Calculated properties

When the band of the Si-O stretch of OH bonded to Si (mixed with the bend of OH bonded to Si; motion of the slab's own bonds; one mode per cell) at the reacting site after the step O-H* + SiCl4 → O-SiCl3* + HCl on OH-terminated amorphous SiO₂ (4.1 OH nm⁻²) (1.5 nm² per periodic cell) is calculated with rev-vdW-DF2 (remark: one small patch, and a learned potential made the glass; the product may have lower forms), the mean length of the bonds involved in the stretch is 1.644 Å. When the band of the C-H stretch of CH bonded to three Si (one mode per cell) at the reacting site after the step PH3(g) → PH2* + H* (at the two atoms of one dimer (bare Si and bare C)) on clean Si(001)-2×1 (2.4 nm² cell) is calculated with DFT (PBEsol) (remark: the product may have lower forms), the mean length of the bonds involved in the stretch is 1.109 Å.